Computed values

| formula | space group | case | measured | theory | result |
|---|---|---|---|---|---|
| NbZr$_5$C$_6$ (010) surface | No. 12 | film thickness 4.9 Å | - | optPBE-vdW | mean density of states in a window of roughly ±0.2 eV centred on E$_F$ 0.486 states/eV per atom |
| PdTa$_3$ (100) surface | No. 65 | film thickness 6.9 Å | - | r²SCAN+SOC | work function 4.1 eV |
| wurtzite BP | No. 186 | Te$_{P}$ defect, 1/18 substitution | undoped BP (adamantine, F-43m): band gap 2.0 eV (300 K) | DFT-r2SCAN | calculated max. energy gap near E$_F$ 1.234 eV; calculated occupied-unoccupied gap 0.000 eV |
| V8Al4CN3 | P-3m1 | Fe substituting for Al (site 2 of 2), 8.33% Fe | - | DFT-PBEsol | mean density of states in a window of roughly ±0.4 eV centred on E$_F$ 0.674 states/eV per atom; spin polarization near the Fermi level 0.16 %; total magnetization of the cell 2.658 μ_B; maximum local spin moment 2.448 μ_B |
| CsCl-type AlNi | - | Cd$_{Ni}$ defect, 1/16 substitution | - | DFT-HSE06 | mean density of states in a window of roughly ±0.4 eV centred on E$_F$ 0.294 states/eV per atom |
| Mo$_2$STe$_3$ | No. 156 | - | - | DFT-PBEsol | calculated max. energy gap near E$_F$ 0.240 eV; calculated occupied-unoccupied gap 0.240 eV |
| CdZn3S4 | R3m | (11-20) surface, 5.8 Å film | - | DFT-PBEsol | surface energy σ 0.5 J/m^2 |
| Mg7BeC16 | Immm | far pair | - | SCAN | calculated max. energy gap near E$_F$ 2.784 eV; calculated occupied-unoccupied gap 2.784 eV |